Simulation summary

ωB97M-V//ωB97X-D3(BJ) run on cleavage of the SnO–H bond in gas-phase Sn(O)H (remark: not checked against measurements) finished: bond dissociation energy D_0 = 0.83 eV
PBE0-D3(BJ)//ωB97X-D3(BJ) run on gaseous GeMe3(acac), name: (acetylacetonato)trimethylgermane (remark: not checked against measurements) finished: vertical ionization energy = 8.32 eV, adiabatic IP (cation fragments into a weakly bound complex) = 7.36 eV
ωB97M-V//ωB97X-D3(BJ) run on gas-phase abstraction reaction of BBr3 with SiH3 to give BBr2 and SiH3Br (remark: this method missed its lab check on activation energies; the saddle lies below the separated products) finished: H(TS) − H(separated reactants) at 298 K on the doublet (S = 1/2) surface = 28.2 kJ mol⁻¹
optB88-vdW//rev-vdW-DF2 run on CH3C(CH2)NCCH3 on the Si-terminated (111) surface of CoSi2 (remark: the same calculation in rev-vdW-DF2 missed its lab check) finished: formation energy referenced to gas-phase CH4, NH3 and H2 = 4.63 eV
DFT-HSE06 run on hexagonal La2O3 (P-3m1), Sc on La's site, in its lowest form at each charge (remark: the supercell may bias an open shell's anisotropy; not checked against measurements) finished: P_min (q = +1, EF at VBM), lowest principal value of the elastic dipole tensor Pij (P > 0 for expansion) = -4.6 eV, middle principal elastic dipole moment at charge +1, Fermi level at VBM (sign convention: positive expands the crystal) = -4.5 eV, P_max(q = +1, EF = E_VBM), largest eigenvalue of the elastic dipole tensor (positive = expansion) = 0.7 eV
DD-PBE0 on HSE06 geometries run on InGaZnO4 (P2/m), N_O–Li_Zn complex, Ga/Zn row ordering, +1 charge state, spin-1/2, at the oxygen site with 2 Ga and 2 Zn neighbors at 2.03 Å on average, near-C1 symmetry (remark: this charge is never the stable one) finished: total spin population on the Ga atoms = 0.01 electrons, total spin population on the In atoms = 0.00 electrons, total spin population on the Li atoms = 0.00 electrons, total spin population on the N atoms = 0.52 electrons, total spin population on the O atoms = 0.43 electrons, total spin population on the Zn atoms = 0.04 electrons
LAK on r2SCAN geometries run on amorphous ternary oxide containing indium and zinc in a mole ratio of 1 to 1, O atom (bonded to 4 In; 2.88 Å from the defect) at an O vacancy holding one H (charge +1; as H on metal; the missing O was bonded to 4 In; nearest metals In at 2.1 Å, In at 2.1 Å, In at 2.4 Å, In at 2.5 Å and In at 3.6 Å) (remark: such values missed their lab check; a learned potential made the glass) finished: ¹⁷O C_Q = 1.36 MHz
DFT-r2SCAN run on rutile GeO2, Ti_Ge, lowest-energy configuration for each charge state (remark: not checked against measurements) finished: lowest eigenvalue of the elastic dipole tensor in charge state 0 (positive for lattice expansion) = 4.2 eV, P2 (q = 0), elastic dipole tensor eigenvalue with P1 ≤ P2 ≤ P3 (positive for expansion) = 5.8 eV, maximum eigenvalue of the elastic dipole tensor Pij for q = 0 (positive = expansive) = 6.8 eV
HISS run on nitrogen substituting for oxygen in amorphous Ga2O3, on a threefold-coordinated O site with Ga neighbors at 1.86, 1.90 and 1.92 Å in the pristine host (remark: a learned potential made the glass; not checked against measurements, and a related check on crystals missed; a single hole may be bound too weakly; one site in one model) finished: donor ionization energy (+1/0) = 1.79 eV, (0/-1) acceptor level below the conduction band = 1.86 eV, (+1/0) donor level above the valence band = 2.54 eV, acceptor ionization energy (0/-1) = 2.47 eV
r2SCAN + spin-orbit coupling + a Boltzmann size-effect model run on B2 PdCu (Pm-3m), averaged over orientations, single crystal with fully diffuse surfaces (remark: not checked against measurements; its bulk resistivity comes from a calculation that missed its lab check) finished: ρ_film (5 nm, 295 K) = 13.7 μΩ cm, ρ_film (10 nm, 295 K) = 9.14 μΩ cm, ρ_film (20 nm, 295 K) = 6.61 μΩ cm, ρ_film (50 nm, 295 K) = 4.95 μΩ cm
harmonic transition-state theory on optB88-vdW//rev-vdW-DF2 run on dissociation step c-CH(O)CHCHCHCH(ad) → c-C5H5(ad) + O(ad) on ruthenium (10-15) (remark: the same calculation in rev-vdW-DF2 missed its lab check on barriers) finished: log10 k_fwd (s⁻¹) at 200 °C = 11.0, log10 k_fwd (s⁻¹) at 300 °C = 11.3, log10 k_fwd (s⁻¹) at 400 °C = 11.6, log10 of the site-normalized backward rate constant in s⁻¹ at unit coverages, 300 °C = -1.9
transition-state theory on HSE06-D3(BJ)//r2SCAN+rVV10 run on amorphous SiO2 with 4.1 OH per nm², tetrakis(dimethylamido)hafnium adsorbed on a full inhibitor layer of CF3COOH (bound by CF3COOH + OH* → C2O2F3* + H2O; 3.4 per nm²), less one molecule per cell,, 1.45 nm² cell (remark: not checked against measurements; one patch of a glass that a learned potential made; the slab has a lower form; with estimated vibrations) finished: common logarithm of k_des in s⁻¹ for the molecularly adsorbed species leaving intact at 150 °C = 12.3